First-principles data

RbSeO$_{2}$F (P2$_{1}$/m) was studied in HSE (remark: doubtful), where its hole mass (harmonic mean over directions) equals 3.711 m_e. AgYIn$_{2}$I$_{6}$ (R3) was studied in r²SCAN (remark: doubtful), where its hole mass (harmonic mean over directions) equals 1.357 m_e. YGaCl$_{6}$ (R$\bar{3}$) (constrained to the BiGaCl$_{6}$ lattice) was studied in LMBJ, where its hole mass (harmonic mean over directions) equals 3.495 m_e. C$_{6}$N$_{6}$O$_{3}$ (P2$_{1}$) (biaxially strained by +0.75% in the (001) plane) was studied in r²SCAN+rVV10 (remark: doubtful), where its hole mass (harmonic mean over directions) equals 4.673 m_e.